Computed values

| Formula | Symmetry | Case | Method | Remark | Result | measured |
|---|---|---|---|---|---|---|
| SnCs4O4 | Fddd | - | r2SCAN meta-GGA | - | calculated minimum direct band gap 3.02 eV | - |
| In2AgLa3Se8 | I-42d | - | HSE06 hybrid DFT | - | calculated VBM–CBM gap 2.72 eV | - |
| Ga4O2F10 | C2/m | - | r2SCAN+rVV10 | - | ΔH_f -2.52 eV/atom | - |
| AuGa | Pnma | - | r2SCAN+rVV10 | - | maximum plasma frequency over all directions 7.58 eV; range of the plasma energy ħω_p over all directions (highest minus lowest) 2.30 eV | - |
| AlCa3O | Pm-3m | (100) face | r2SCAN meta-GGA | - | surface energy per unit area 0.78 J/m² | - |
| PbCsF3 | Amm2 | (031) face | r2SCAN+rVV10 | - | surface energy per unit area 0.22 J/m² | - |
| Pd2P2O7 | C2/c | (100) face | r2SCAN meta-GGA | may be polar | surface energy per unit area 1.41 J/m² | - |
| Ga4Al2P4S3 | Cmc21 | (010) surface | r2SCAN meta-GGA | - | surface energy per unit area 0.60 J/m² | - |
| Mo2C | Pbcn | - | r2SCAN meta-GGA | - | ΔH_f -0.13 eV/atom | formation enthalpy -52.3 kJ/mol (orthorhombic, 298 K) |
| Ga6ZnCdLi2As8 | Pmm2 | - | r2SCAN+rVV10 | - | calculated VBM–CBM gap 0.52 eV | - |
| Be2SiO4 | I-42d | temperature: 300, grain: 20 | Boltzmann equation in PET-MAD, on a structure that the potential relaxed and DFT didn't | - | mean LTC in 20 nm grains at room temperature from Boltzmann transport calculations using a machine-learned force field 18.11 W/(m K) | - |
| Y2TeSe2 | Immm | - | HSE06+D3 | - | calculated VBM–CBM gap 1.94 eV | - |
| Y17Bi3HF59 | Pm | - | r2SCAN meta-GGA | - | ΔH_f -4.13 eV/atom | - |
| AuZn2LuTe4 | R3m | carriers: electrons | HSE06 with spin-orbit coupling where it matters, over all directions | - | conduction-band effective mass 0.54 m_0 | - |
| ZnSrI4 | P21/c | temperature: 300 | Boltzmann equation in PET-MAD, on a structure that the potential relaxed and DFT didn't | - | average phonon linewidth-to-frequency ratio at room temperature from the Boltzmann transport equation with a machine-learned interatomic potential 11.74 % | - |
| AlNaK2GeS5 | P1 | - | r2SCAN meta-GGA | - | G 6 GPa; Young modulus 14 GPa | - |
| CaTc2Ge2 | C2/m | - | DFT (PBEsol) | - | volumetric mass density 7.07 g/cc; formation energy with respect to competing phases 78 meV/atom; electronic density of states at the Fermi level N(E_F) 0.67 per eV per atom | - |
| ordered Mg0.75Zn0.25O | Pm-3m | - | r2SCAN meta-GGA | - | static ε_r 12.3 | - |
| CoNi3H8 | Pm-3m | - | r2SCAN meta-GGA | - | ΔH_f 0.07 eV/atom | - |
| PtBaP2O7 | Pnna | - | r2SCAN+rVV10 | - | volumetric mass density 5.31 g/cc; formation energy with respect to competing phases 59 meV/atom; cohesive energy of the solid 5.53 eV/atom | - |
| OsAl2 | I4/mmm | temperature: 300 | r2SCAN meta-GGA | - | maximum directional lattice thermal conductivity at room temperature from the Boltzmann transport equation with r2SCAN 23.36 W/(m K); directionally averaged lattice thermal conductivity κ_l at room temperature for a monoisotopic composition (Peierls–Boltzmann equation, r2SCAN) 23.55 W/(m K); Γ_4ph/Γ_total of heat-carrying phonons (r2SCAN, 300 K) 3 %; r2SCAN BTE mean free path Λ_50 at 50% thermal conductivity accumulation at room temperature 67.0 nm; κ_L along a at room temperature (BTE, r2SCAN) 23.36 W/(m K); BTE-calculated b-direction phonon thermal conductivity κ_ph at room temperature in r2SCAN 23.36 W/(m K) | - |
| Mn3B4 | Immm | - | r2SCAN meta-GGA | - | ΔH_f -0.39 eV/atom | formation enthalpy -236.4 kJ/mol, or -0.35 eV/atom (orthorhombic, 298 K) |
| VTiO3 | R32 | - | r2SCAN+U with independent particles and r2SCAN+U's gap, at long wavelengths | - | long-wavelength birefringence in the independent-particle approximation 0.431; n(0) (IPA) 3.52 | - |
| ScMgBe2B8 | Amm2 | - | r2SCAN meta-GGA | - | G 131 GPa; Young modulus 317 GPa | - |